First-principles data

Q: What does PET-OMAD-S+D3(BJ) (machine-learned potential) give for trigonal ordered In0.25Ga0.75Te0.75S0.25 in No. 156 (remark: without LO-TO splitting)?
A: The ω_max(Γ) is 291 cm⁻¹.

Q: What does HISS give for tetragonal AgPtHf4 in No. 123 (remark: without LO-TO splitting)?
A: The ω_max(Γ) is 181 cm⁻¹.

Task: estimate the PET-MAD-S 1.6 (machine-learned potential) result for trigonal Al4GaInSb6 in No. 156.
Answer: frequency of the lowest Γ-point optical mode (negative values denote imaginary frequencies) 26.60 cm⁻¹, orientation-averaged phonon thermal conductivity at 300 K 15.88 W/(m·K), κL perpendicular to c at 300 K 19.05 W/(m·K), c-axis phonon thermal conductivity κph at T = 300 K 9.545 W/(m·K) and orientation-averaged phonon thermal conductivity at 300 K for isotopically pure material 16.16 W/(m·K)

Task: estimate the GGA-PBEsol result for monoclinic Pd2P4S11O in No. 3 (remark: doubtful).
Answer: static dielectric constant κ 10.2

Q: What does r2SCAN+SOC give for fluorite hafnium oxide?
A: The calculated VBM–CBM gap is 4.30 eV.
In experiments on HfO2 (monoclinic, P21/c), the band gap is 5.7 eV.

Q: What does r2SCAN+rVV10 give for Ti5MoCo4 in P4/mmm (+1.5% biaxial strain in the (110) plane, other dimensions held)?
A: The density of electronic states g(E) within roughly 0.2 eV on either side of the Fermi level is 1.012 states/eV per atom, the strain energy is 7.730 meV/atom and the direction-averaged in-plane stress σip (positive for tension) is 5.921 GPa.

Task: estimate the SCAN result for hexagonal NbTa2B6 in No. 191.
Answer: calculated VBM–CBM gap 0.00 eV

Task: estimate the HSE12s result for Nb2V3Al in R-3m (-2.4% biaxial strain in the (11-20) plane).
Answer: density of electronic states g(E) within roughly 0.2 eV on either side of the Fermi level 0.800 states/eV per atom, strain energy 15.28 meV/atom and direction-averaged in-plane stress σip (positive for tension) -7.240 GPa

Task: estimate the HSE result for trigonal Al5InAsSb5 in No. 156 (at 3 GPa).
Answer: frequency of the lowest Γ-point optical mode (negative values denote imaginary frequencies) 31.54 cm⁻¹

Q: What does GGA-PBEsol give for trigonal Mo2WTaN4 in No. 164?
A: The density of electronic states g(E) within roughly 0.2 eV on either side of the Fermi level is 0.333 states/eV per atom, the Voigt–Reuss–Hill shear modulus is 231.1 GPa, the Hill-averaged Young's modulus is 576.8 GPa, the single-crystal elastic constant C11 is 652.0 GPa, the single-crystal elastic constant C12 is 229.8 GPa and the single-crystal elastic constant C13 is 220.0 GPa.

Task: estimate the HSE result for tetragonal MoKCs2BrF5 in No. 107 (+1.5% biaxial strain in the (001) plane).
Answer: unit cell dimension a 6.805 Å, unit cell dimension c 10.70 Å, ρ 3.860 g/cm3, mean distance to the closest neighbouring atom 2.373 Å, distance from cesium to the closest atom in its first coordination shell 3.038 Å and maximum distance from Cs to its first-shell neighbors 3.038 Å

Task: estimate the r2SCAN+D3(BJ) result for monoclinic GaInSe2Te in No. 8 (-2.25% biaxial strain in the (001) plane, other dimensions held).
Answer: strain energy 10.91 meV/atom and direction-averaged in-plane stress σip (positive for tension) -2.910 GPa